Calculated properties

Q: What does DFT-r2SCAN give for a Zn atom (with a share of the trapped electrons; neighbours O at 1.93, 2.08 and 2.11 Å; nearest metal Ga at 2.39 Å; 1.62 Å from the defect) at an O vacancy with one H 2.4 Å away (charge -1; as H on metal; the missing O was bonded to 1 Ga and 2 Zn; the metals nearest to the vacant site are Ga at 1.4 Å, Zn at 1.6 Å, Zn at 1.7 Å, Ga at 3.3 Å and Ga at 3.4 Å) in amorphous Ga-Zn-O with Ga:Zn = 1:1 (remark: a learned potential made the glass; metals trap two of the electrons)?
A: The gain of s electrons in the atom's sphere (relative to the same atom without the defect) is 0.09.